DFT results

The (112) facet of palladium gallium arsenide (Pd5GaAs) (space group P4/mmm, No. 123) was studied in r²SCAN, where its work function Φ equals 4.8 eV. The (10-10) facet of YbCo2Al9 intermetallic (space group P6/mmm, No. 191) (non-spin-polarized) was studied in r²SCAN, where its work function Φ equals 3.9 eV.